DFT-LDA predicts that NiCu2 (Immm) has a DOS near E_F (about ±0.2 eV) of 0.532 states/eV per atom and a ⟨v_F⟩ of 4.911 10⁵ m/s.
GFN1-xTB (tight binding) predicts that InAl2PAs2 (Imm2) has an atomic volume of 22.8 Å³ per atom.
GGA-PBEsol gives L10 PdZn a DOS near E_F (about ±0.2 eV) of 0.210 states/eV per atom, a ⟨v_F⟩ of 11.51 10⁵ m/s, a VRH shear modulus G of 60.69 GPa, a Hill-averaged Young's modulus of 162.4 GPa, an elastic stiffness c11 of 256.2 GPa and an elastic stiffness c12 of 103.2 GPa.
HSE predicts that AuSbO2 (R-3m) has a computed minimum direct band gap of 2.508 eV.
PET-OMAD-S (machine-learned potential) predicts that In3GaAl2As6 (P3m1) has an atomic volume of 25.5 Å³ per atom.
GGA-PBEsol predicts that MoPtNiAl3 (Amm2) has an atomic volume of 13.7 Å³ per atom.
AM05 predicts that ordered AlSb0.25P0.75 (P-43m) ([001] axis strained by +2%, remaining dimensions unchanged) has a total energy per atom referenced to zero strain of 3.036 meV atom⁻¹ and a uniaxial normal stress (compression negative) of 2.206 GPa.
MACE-MPA-0 (machine-learned potential) gives HfNbO4 (I41/a) an atomic volume of 11.2 Å³ per atom.